formula	symmetry	case	functional	unpaired-electron count n$_{unp}$ at a net charge of +1	unpaired-electron count n$_{unp}$ at a net charge of 0	unpaired-electron count n$_{unp}$ at a net charge of -2	unpaired-electron count n$_{unp}$ at a net charge of -3
BaBPO5	P3221	B vacancy	r²SCAN with HSE06 band edges	2	1	1	0.00